DFT results

Crystal, Space group, System, Functional, Remark, Binding energy Eb (positive values indicate an attractive interaction) [eV]
Mo, Im-3m, "Al-Cl pair (Al on Mo's site and Cl on Mo's site), 108-site supercell, 3.23 Å apart, on lattice sites 3.15 Å apart, sharing 2 host neighbours", r2SCAN, this method missed its lab check on indium's pairs in Cu and Ag; may not be converged with the k-mesh, -0.095